First-principles data

When triclinic intermetallic Mg₂In₄Bi₃ (No. 2) is calculated with r2SCAN+rVV10, the average Mg Bader charge is 1.46 e, the average In Bader charge is -0.10 e and the average Bi Bader charge is -0.84 e.
We ran r²SCAN on hexagonal Y₃Zr₃CuTe₂ (yttrium zirconium copper telluride) (No. 189) and found that its total spin magnetization with SOC is 0.55 μB per formula unit.
When triclinic USnBr₆ (uranium tin bromide) (No. 2) is calculated with r2SCAN+rVV10, the convex hull distance ΔE_hull is 17 meV/atom, the cohesive energy is 3.60 eV per atom, the theoretical density is 4.79 g/cm3 and the energy of formation including the spin-orbit interaction is -1.297 eV per atom.
When monoclinic intermetallic CoNi (No. 8) is calculated with r²SCAN, the average Bader volume of Co is 10.5 Å³ and the average Bader volume of Ni is 10.7 Å³.
When orthorhombic V₁₂IrGe₃ (vanadium iridium germanide) (No. 47) is calculated with r²SCAN, the L* is 83, the a* coordinate in CIELAB color space is 0.00, the CIE 1976 b* coordinate is 3 and the CIELAB chroma C* is 3.
When monoclinic intermetallic Fe₂Ni₆Rh (No. 12) is calculated with r²SCAN, the elastic tensor component C11 is 334 GPa, the elastic tensor component C12 is 174 GPa, the elastic tensor component C13 is 132 GPa, the elastic tensor component C22 is 283 GPa, the elastic tensor component C23 is 185 GPa and the elastic tensor component C33 is 332 GPa.
When tetragonal La₂Ni₃RuSi₄ (lanthanum nickel ruthenium silicide) (No. 115) is calculated with r²SCAN, the Ru quadrupolar coupling constant CQ (absolute value) is 8.62 MHz and the highest ν_NQR(Ru) is 2.58 MHz.
We ran r2SCAN+rVV10 on BiAlS2 (P3m1) and found that its Al quadrupolar coupling constant CQ (absolute value) is 0.825 MHz and its highest ν_NQR(Al) is 0.248 MHz.
When tetragonal ZrCuGe₂ (zirconium copper germanide) (No. 129) is calculated with r²SCAN, the unscreened free-carrier plasma energy ħω_p is 4.58 eV, the minimum unscreened plasma energy over polarizations is 3.54 eV, the first (lowest) plasmon energy is 17.78 eV, the solar-weighted absorptance of an optically thick sample is 43 %, the luminous transmittance T_lum for a 10 nm thin film is 20 % and the spectral width of the hyperbolic regime is 0.00 eV.
We ran r2SCAN+U on cubic BaW₄O₁₂ (barium tungsten oxide) (No. 229) and found that its wavelength at the reflectance minimum is 580 nm and its reflectance R(λ_dip) is 0.0 %.
We ran r²SCAN on hexagonal intermetallic Y₃Co₈Sn₄ (No. 186) and found that its calculated Eg^SOC is 0.00 eV.
We ran r2SCAN+rVV10 on C2H5NaO6P2Zn (P21/c) and found that its convex hull distance ΔE_hull is 30 meV/atom, its cohesive energy is 4.59 eV per atom and its theoretical density is 2.56 g/cm3.
We ran r²SCAN on cubic LaOs₄Sb₁₂ (lanthanum osmium antimonide) (No. 204) and found that its formation energy from the elements is -0.26 eV per atom.
We ran r2SCAN+rVV10 on rhombohedral Na₂LiTlCl₆ (sodium lithium thallium chloride) (No. 146) and found that its average Bader volume of Na is 9.0 Å³, its average Bader volume of Li is 3.8 Å³, its average Bader volume of Tl is 17.6 Å³ and its average Bader volume of Cl is 33.6 Å³.
We ran HSE on orthorhombic AgPdSbSe₃ (No. 19) and found that its calculated minimum direct band gap is 1.08 eV, its calculated Eg^SOC is 1.00 eV and its calculated direct band gap with SOC is 1.04 eV.
We ran r2SCAN+rVV10 on cubic Sr₃AlO (strontium aluminum oxide) (No. 221) and found that its average Bader volume of Sr is 21.3 Å³, its average Bader volume of Al is 55.6 Å³ and its average Bader volume of O is 17.0 Å³.
We ran r²SCAN on hexagonal intermetallic TiMnPt₆ (No. 194) and found that its number of electrons in occupied 3d states per Ti atom is 2.8, its barycentre of the filled part of the Ti 3d band referenced to the Fermi energy is -2.73 eV, its number of electrons in occupied 3d states per Mn atom is 5.5, its barycentre of the filled part of the Mn 3d band referenced to the Fermi energy is -2.75 eV, its number of electrons in occupied 5d states per Pt atom is 9.0 and its barycentre of the filled part of the Pt 5d band referenced to the Fermi energy is -3.59 eV.
We ran r²SCAN on orthorhombic intermetallic CaPtIn (No. 62) and found that its Im ε_inter at ħω = 0.5 eV is 55, its Im ε_inter at ħω = 0.75 eV is 45, its Im ε_inter at ħω = 1 eV is 30, its Im ε_inter at ħω = 1.25 eV is 20, its Im ε_inter at ħω = 1.5 eV is 16 and its Im ε_inter at ħω = 2 eV is 12.
When orthorhombic intermetallic CuAg₆Zn₅ (No. 71) is calculated with r²SCAN, the principal component of the electric field gradient at the copper site is -0.63 ×10²¹ V/m², the EFG asymmetry parameter η at the Cu site is 0.04, the Cu quadrupolar coupling constant CQ (absolute value) is 3.33 MHz and the highest ν_NQR(Cu) is 1.66 MHz.
We ran r2SCAN shifted to the HSE06 gap on monoclinic Li₂PdO₃ (lithium palladium oxide) (No. 12) and found that its n(0) is 2.44, its ion-clamped dielectric constant is 5.94, its n(589 nm) is 2.59, its zero-frequency electronic birefringence Δn(0) is 0.164, its Δn(589 nm) is 0.192 and its Abbe value is 12.
We ran r²SCAN on Y7Rh2Se2 (Imm2) and found that its N(EF) is 0.57 per eV per atom.
When hexagonal YNiP (yttrium nickel phosphide) (No. 187) is calculated with r²SCAN, the cell volume per atom is 16.9 Å3/atom.
We ran r²SCAN on Ca3Si2N2 (P21/m) and found that its formation energy from the elements is -0.98 eV per atom.
When trigonal Pt₂ScO₆ (platinum scandium oxide) (No. 162) is calculated with r²SCAN, the Im ε_inter at ħω = 3 eV is 3.2 and the Im ε_inter at ħω = 5 eV is 8.8.